First-principles data

At the PBEsol level, the Ruddlesden–Popper (RP) compound Sr2HfO4 (relaxed to zero stress) (remark: not checked against measurements) shows an energy relative to 1 perovskite SrHfO3 + 1 rock-salt SrO of 67.2 meV per formula unit.